Computed values

An O atom (bonded to 1 In and 2 Ga at 1.83 to 2.15 Å) in InGaZnO$_{4}$ in a low-density amorphous state at 5.53 g/cm³ (sample 2, generated by quenching, no defect introduced) was studied in r2SCAN with semicore states (remark: such values missed their lab check; a learned potential made the glass), where its NQCC C_Q for ¹⁷O equals 4.14 MHz.
An O atom (bonded to 1 In and 3 Zn; 2.98 Å from the defect) at an O vacancy (charge +2; the missing O was bonded to 2 In and 1 Zn; nearest metals In at 2.1 Å, Zn at 2.2 Å, In at 2.3 Å, Zn at 2.9 Å and In at 2.9 Å) in a-In-Zn-O (cation ratio In:Zn = 1:1) was studied in HSE06 on r2SCAN geometries (remark: such values missed their lab check; a learned potential made the glass), where its NQCC C_Q for ¹⁷O equals -2.21 MHz.